DFT results

O6PdWYb2 (C2/m) was studied in r²SCAN+U, where its minimum W–O interatomic distance equals 1.89 Å, its minimum Pd–O interatomic distance equals 2.19 Å and its minimum Yb–O interatomic distance equals 2.19 Å.